1. substitutional Ni on the Al site at the Σ5(210)[001] symmetric tilt grain boundary of CsCl-type NiAl, solute coverage of 1.36 nm⁻²: PBEsol + Landauer transport (remark: the same calculation in r2SCAN missed its lab check on pure metals' clean boundaries; may not be converged) solute contribution to the specific grain boundary resistance 0.058 fΩ m², resistance–area product (RA) 0.841 fΩ m², average electron reflection coefficient 46.2 %, area-normalised Landauer conductance, G/A 0.5500 ×10¹⁵ S/m²
2. O at a Σ = 7 (321)[-111] symmetric tilt boundary in BCC W, one segregated atom for every 0.94 nm² of boundary: DFT-PBEsol (remark: only its sign in r2SCAN was checked against measurements) Rice-Wang change in cleavage work per impurity atom (negative when embrittling), impurity at its minimum-energy site on either cleaved surface -2.31 eV
3. gaseous SrCp, name: (cyclopentadienyl)strontium: r2SCAN-D4//ωB97X-D3(BJ) (remark: not checked against measurements) VIE 4.87 eV, IP_ad 4.82 eV, EA (vertical) 0.58 eV, adiabatic electron affinity (EA_a) 0.66 eV, E(neutral) − E(anion) at the anion's equilibrium geometry 0.68 eV
4. clean (100) surface of TiN, tetrakis(dimethylamido)hafnium adsorbed on a full inhibitor layer of acetic acid (bound by AcOH → C2H3O2* + ½ H2; 5.6 per nm²), less one molecule per cell,, supercell area of 1.78 nm²: transition-state theory on rev-vdW-DF2//r2SCAN+rVV10 (remark: not checked against measurements; its electronic state is in doubt; with estimated vibrations) Arrhenius parameter E_a of molecular desorption at 250 °C 0.86 eV, log10 k_des (k_des in s⁻¹) for desorption of the intact molecule at 150 °C 8.9, log10 k_des (k_des in s⁻¹) for desorption of the intact molecule at 250 °C 10.9, log10 k_des (k_des in s⁻¹) for desorption of the intact molecule at 350 °C 12.2
5. single gas-phase pair of neutral P and Tc atoms, lowest-lying state found, unrestricted orbitals: scalar-relativistic r2SCAN ⟨S^2⟩ at 0.5 Å separation 0.00, ⟨S^2⟩ at 0.6 Å separation 2.01, ⟨S^2⟩ at 0.7 Å separation 2.01, ⟨S^2⟩ at 0.8 Å separation 2.01, ⟨S^2⟩ at 0.9 Å separation 2.01, ⟨S^2⟩ at 1 Å separation 0.00
6. the reaction cyclo[CH(SiI3)CHCHCHCH]* → cyclo[CH(SiI2)CHCHCHCH]* + I* on Co/Si-terminated CoSi(100): optB88-vdW//rev-vdW-DF2 (remark: not checked against measurements; a bond is so stretched that an adsorbate may be little more than its pieces) reaction energy for separately adsorbed reactants and products -1.81 eV
7. a-In–Ga–Zn–O with cation ratio In:Ga:Zn = 1:3:6, O atom (neighbours Zn at 1.86 Å (which has 4 O), Zn at 1.90 Å (5 O), Zn at 1.92 Å (4 O)), quenched structure 1, no defects: HSE06 ΔSCF on r2SCAN geometries (remark: not checked against measurements; a learned potential made the glass) E_B(O 1s) − ⟨E_B(O 1s, defect-free film)⟩ -0.98 eV
8. amorphous Al2O3 between TiN(001) electrodes, O atom (bonded to 3 Al at 1.74 to 1.82 Å; 3.9 Å into the amorphous Al2O3 from the electrode's outer plane) in a stack: LAK ΔSCF on r2SCAN geometries (remark: atoms' shifts narrowly missed their lab check; one small model of the interface; the stack has a lower, rebuilt form; the oxide's binding energies are probably too high) O 1s BE (vs. E_F, calibrated to one measured line) 532.87 eV
9. gaseous SiHClBrI, name: bromochloroiodosilane: ωB97X-D3(BJ) stockholder (Hirshfeld) charge on Si 0.27 e, stockholder (Hirshfeld) charge on H -0.05 e, stockholder (Hirshfeld) charge on Cl -0.10 e, stockholder (Hirshfeld) charge on Br -0.08 e, stockholder (Hirshfeld) charge on I -0.04 e
10. amorphous In-Ga-Zn oxide (In:Ga:Zn = 10:1:1), In atom (neighbours O at 2.07, 2.07, 2.13, 2.17 and 2.20 Å; nearest metal In at 3.13 Å), defect-free, quenched sample 2: r2SCAN ΔSCF (remark: not checked against measurements; a learned potential made the glass) E_B(In 3d) − ⟨E_B(In 3d, defect-free film)⟩ 0.25 eV
11. gaseous HfCpCl⁺, doublet, cation of: chloro(cyclopentadienyl)hafnium: ωB97X-D3(BJ) center-to-ligand d_min(Hf–C) 2.362 angstrom, center-to-ligand d_max(Hf–C) 2.472 angstrom, interatomic distance d(Hf-Cl) 2.290 angstrom, angle at Hf between Cl and the center of the Cp ring 126 degrees
12. a-Al2O3 slab with 7.2 surface OH per nm², reaction CF3COOH → O2CCF3* + H*, supercell area of 1.11 nm²: r2SCAN+rVV10 (remark: one patch of a glass that a learned potential made; other bonds change too; the slab has a lower form) d_TS(H–O) of the bond formed in the reaction 1.17 angstrom, d_TS(O–Al) of the bond formed in the reaction 1.92 angstrom, d_TS(O–H) of the bond cleaved in the reaction 1.26 angstrom, lower bound on the imaginary frequency of the transition state 192 cm^-1
13. gaseous Pt(O2CH)2, name: bis(formato)platinum: ωB97M-V//ωB97X-D3(BJ) energy of the relaxed cation relative to the cation at the neutral geometry -0.19 eV, anion relaxation energy, E(rearranged minimum) − E(neutral geometry) -1.39 eV
14. H-free a-SiO_xC_y with 9 at.% C (cell composition Si42C10O64), reaction Si-O + H2O → Si-OH + H-O of one molecule with one Si-O bond, lowest identified by screening such bonds: r2SCAN+rVV10 (remark: this method missed its lab check on reaction energies; the glass is a bond-switching model) ΔE_rxn (vs. free molecule + empty glass, negative = favourable) -1.63 eV
15. transfer of one nitrogen atom from adsorbed MoN(PF3) to the Mo/N-terminated β-Mo2N(001) surface to leave adsorbed Mo(PF3): r2SCAN+rVV10//rev-vdW-DF2 (remark: the same calculation in rev-vdW-DF2 missed its lab check) forward barrier E_a,fwd, referenced to the adsorbed reactant 0.85 eV
16. gaseous OsOCl2, name: dichlorooxoosmium: ωB97M-V//ωB97X-D3(BJ) energy of the relaxed cation relative to the cation at the neutral geometry -0.15 eV, anion relaxation energy (E_relaxed − E_neutral geometry) -0.27 eV
17. ligand exchange between [Sb(OH)4]⁻ and C2H4O2 yielding [Sb(C2H3O2)(OH)3]⁻ and H2O in aqueous solution, ligand, in any protonation state: acetate: r2SCAN-D4/SMD//B3LYP-D4 with 12 explicit outer waters (remark: not checked against measurements, and ωB97M-V/SMD's mean absolute error on binding constants is 1.8 log units) decadic logarithm of K_eq at 25 °C 6.2
18. bare (110)-oriented molybdenum surface, C atom (in C2H5N; bonded to 3 H and N) of the adsorbed product of the step NMe2* → MeN=CH2* + H* (earlier: NMe2 is adsorbed alone), surface concentration Γ = 0.89 nm⁻²: PBEsol ΔSCF on r2SCAN+rVV10 geometries (remark: not checked against measurements; the product may have lower forms) core-level C 1s binding-energy shift (relative to C bonded to 3 H and N in gaseous HNMe2, after adding the adsorbate-free surface's work function) -1.30 eV
19. the gas-phase dissociative electron attachment e⁻ + SiH3CH2SiH2Me → SiH3CHSiH2CH3 + H⁻, parent molecule: 1,3-disilabutane: ωB97M-V//ωB97X-D3(BJ) (remark: not checked against measurements) minimum energy thermochemically required for the reaction at 0 K 3.44 eV
20. B-tantalum pentoxide [#15], Cu_i: DFT-HSE06 (remark: a lower state may be missing; less sure for a partly filled d or f shell; the host's gap is unsure; this method missed its lab check) charge-state transition level (3+/2+) referenced to the VBM 0.93 eV, charge-state transition level (3+/2+) under the CBM 3.83 eV, charge-state transition level (2+/+) referenced to the VBM 2.62 eV, charge-state transition level (2+/+) under the CBM 2.14 eV
21. amorphous InGaZnO4 of low density (5.24 g/cm³), Ga atom (bonded to 4 O; 2.54 Å from the defect) at interstitial H (charge -1; as a hydroxyl; nearest metals Ga at 2.5 Å, In at 2.8 Å, Zn at 3.1 Å, Ga at 3.2 Å and Zn at 5.4 Å): HSE06 on r2SCAN geometries (remark: such values missed their lab check; a learned potential made the glass; it may ionize in a larger cell; metals trap two of the electrons, and in HSE06 such forms are almost never as stable as charge +1; includes a lasting rearrangement of the glass) quadrupole interaction constant C_Q of the ⁷¹Ga nucleus 18.1 MHz
22. MgSiO3 in the amorphous state, reaction Mg-O + HF → Mg-F + H-O of one molecule with one Mg-O bond, at one 1.86 Å bond picked for a low transition state, with the attacked Mg bonded to 5 O, and the leaving O to 1 Si and 1 Mg at an angle of 148° to the bond, before the molecule comes: r2SCAN+rVV10 (remark: a learned potential made the glass) QTAIM charge of the attacked Mg center 1.70 e, Bader charge of the leaving oxygen -1.60 e
23. hydrogen-terminated silicon (111) with one hydrogen atom on every surface atom, band of the Si-H stretch of SiH bonded to three Si (the higher in wavenumber of 2 such; 2 modes per cell) at the reacting site after the step Si-H* + Hf(NEtMe)4 → Si-Hf(NEtMe)3* + HNEtMe, simulation cell of 1.2 nm²: DFT-PBEsol (remark: not checked against measurements; the product may have lower forms) infrared band strength per cell for out-of-plane polarisation 15 km/mol
24. the gas-phase dissociative ionization e⁻ + IMe → C5H7N2⁺ (SMILES [CH2]n1[c-][n+](C)cc1) + H + 2 e⁻, parent molecule: 1,3-dimethylimidazol-2-ylidene: CCSD(T)//ωB97X-D3(BJ) minimum energy thermochemically required for the reaction at 0 K 10.74 eV